r2SCAN+rVV10 run on Ac₂SbN (001) surface [P4/nmm] finished: ionization potential = 3.5 eV
r2SCAN+U+rVV10 run on CaCu₆O₈ [C2/m] finished: crystallographic density D_x = 5.40 g/cm^3, energy relative to the most stable decomposition products = 99 meV/atom
DFT-r2SCAN run on MoCoSi [P6̄2m] finished: bulk modulus B_0 = 245 GPa
r2SCAN+rVV10 run on VO2F [P212121] finished: E_f = -2.7 eV atom⁻¹
DFT-r2SCAN run on ordered Mg₀.₅Cd₀.₅Te [I4̄2d] finished: electronic dielectric permittivity ε_el (r2SCAN meta-GGA) = 6.01
DFT-r2SCAN run on MgPt₅Si [P4/mmm] finished: crystallographic density D_x = 15.86 g/cm^3, energy relative to the most stable decomposition products = 11 meV/atom, energy of cohesion = 5.66 eV atom⁻¹, DOS at the Fermi level = 0.60 per eV per atom
DFT-r2SCAN run on Ag3AsS4 [Pmn21] finished: crystallographic density D_x = 4.84 g/cm^3, energy relative to the most stable decomposition products = -2 meV/atom, energy of cohesion = 3.06 eV atom⁻¹
r2SCAN+rVV10 run on LiCaSb [F-43m] finished: E_f = -0.9 eV atom⁻¹